Simulation summary

crystal  symmetry  functional  result
barium chloroarsenate apatite  -  DFT-r2SCAN  heat of formation -2.57 eV/atom
La4PdZn  P4/mcc  DFT-r2SCAN  first-neighbor distance r(La–Pd) 3.16 Å; first-neighbor distance r(La–Zn) 3.23 Å